First-principles data

Zr8N5 (P-4m2) was studied in AM05, where its electronic DOS in a window of about ±0.4 eV centered on the Fermi energy equals 0.489 states/eV per atom.
Ca2TiSnO6 (P4/mmm) was studied in SevenNet-0 (machine-learned potential), where its ΔEf equals -2.6 eV atom⁻¹.
Within DFT-PBEsol, MnWPAs (P3m1) (remark: not the ground state) is found to have a ΔEf of -0.3 eV atom⁻¹.
NbV₄Si₃ (I4/mcm) was studied in DFT-r2SCAN, where its average volume per atom equals 14 A^3/atom.
In₅GaN₅Sb (P3m1) was studied in DFT-r2SCAN, where its lowest q = 0 optical phonon frequency ν_opt (minus sign if imaginary) equals 16.65 1/cm.
Hg₄S₃Te (I-42m) (-1.2% isotropic strain within the (001) plane) was studied in Stillinger-Weber (force field), where its strain energy equals 1.714 meV/atom and its mean in-plane normal stress in the tension-positive convention equals -0.848 GPa.
MnTe₂ (Fd-3m) was studied in PET-OMat-S (machine-learned potential), where its lowest q = 0 optical phonon frequency ν_opt (minus sign if imaginary) equals 45.97 1/cm.
Within MACE-MPA-0 (machine-learned potential), Ti₃Al₅ (Pmmm) (+1.5% isotropic strain within the (001) plane) is found to have an average volume per atom of 16 A^3/atom.
Within Stillinger-Weber (force field), CdHgZn₂S₄ (P1) (ordered, space group P1, 58% unlike pairs) is found to have a shear modulus (VRH average) of 28.75 GPa, an isotropic Young's modulus in the Voigt–Reuss–Hill (VRH) scheme of 76.49 GPa, a max. Γ phonon freq. (computed cell) of 447.1 1/cm, an energy measured from that of the Cm ordering with an unlike-pair fraction of 46% of -6.174 meV/atom, a Poisson's ratio (Voigt–Reuss–Hill average) of 0.331 and a longitudinal sound velocity vl (polycrystalline) of 4.613 km s⁻¹.
Pb₇S₅Te₂ (C2/m) was studied in PET-OMat-S (machine-learned potential), where its lowest q = 0 optical phonon frequency ν_opt (minus sign if imaginary) equals -32.48 1/cm.
Ni₂AgCu (Fm-3m) was studied in DFT-PBE, where its average volume per atom equals 13 A^3/atom.
Within DFT-PBEsol, CoSn (Pm-3m) is found to have a cell parameter a of 3.103 Å, a mass per unit volume of 9.872 g/cm^3 and a mean nearest-neighbor separation of 2.687 Å.
Within DFT-PBE, ScYAl₂O₆ (P4/mmm) is found to have a ΔEf of -3.0 eV atom⁻¹.
HfZrGe₂O₈ (C222) was studied in DFT-PBEsol, where its calculated bandgap equals 2.7 eV.
CdZn₃SeTe₃ (Pmm2) was studied in DFT-PBEsol, where its harmonic mean of the directional hole effective masses equals 0.171 m₀, its shear modulus (VRH average) equals 21.67 GPa, its isotropic Young's modulus in the Voigt–Reuss–Hill (VRH) scheme equals 56.94 GPa, its Poisson's ratio (Voigt–Reuss–Hill average) equals 0.314 and its longitudinal sound velocity vl (polycrystalline) equals 3.736 km s⁻¹.
GaAlAs₂ (P3m1) was studied in PBEsol+D3(BJ), where its average volume per atom equals 22 A^3/atom.
Within LAK, ScTaO₄ (P2₁/c) (biaxially strained by -3.6% in the (001) plane, cell otherwise fixed) is found to have a calculated direct gap Eg,dir of 4.677 eV.
Ga₆As₅Sb (Cm) was studied in PET-OMat-S (machine-learned potential), where its ΔEf equals -0.3 eV atom⁻¹.
Within DFT-PBE, HfNb₃Si₃Ge (Pm) is found to have an average volume per atom of 16 A^3/atom.
Within PBE+U, Tl3CoMnO8 (P21/m) is found to have a ΔEf of -1.0 eV atom⁻¹.
HgZnS₂ (P3m1) (-3.6% isotropic strain within the (0001) plane) was studied in DFT (LDA), where its strain energy equals 18.84 meV/atom and its mean in-plane normal stress in the tension-positive convention equals -3.993 GPa.
NbW₇ (P2/m) was studied in DFT-PBE, where its calculated bandgap equals 0.0 eV.
LiCd₅O₃F₅ (R3m) (+0.5% isotropic strain within the (0001) plane) was studied in SevenNet-l3i5+D3(BJ) (machine-learned potential), where its average volume per atom equals 15 A^3/atom.
FeAl₂O₄ spinel was studied in DFT-PBE, where its magnetic moment equals 0.0 μ_B/atom.